Crystal  Space group  Functional  Result
triclinic In$_6$PAs$_2$Sb$_3$  P1  PET-MAD-S 1.6 (machine-learned potential)  bulk modulus 50 GPa
tetragonal MgZrIrCo  P4$_2$/mmc  MACE-MPA-0 (machine-learned potential)  volume 15.8 Å³ per atom
VPtS2Te2  P2/m  rSCAN  density of states within about 0.2 eV of the Fermi level 0.391 states/eV per atom; spin polarisation near the Fermi level 44.89 %; largest spin moment on one atom 1.660 μB
orthorhombic RuCrSb$_2$  Pmc2$_1$  DFT (PBEsol)  net magnetic moment 0.72 μB per atom